First-principles data

We ran TASK on interstitial H in the SiO2/Si(111) interface region (on the a-SiO2 side, 5.3 Å from interface 2, bonds: 1 O at charge +1, 1 Si at charge -1) (remark: one site in one model; shallow levels aren't counted) and found that its q(EF = E_VBM), Si is 1 e and its stable charge state with the Fermi level at the conduction band minimum of Si is -1 e.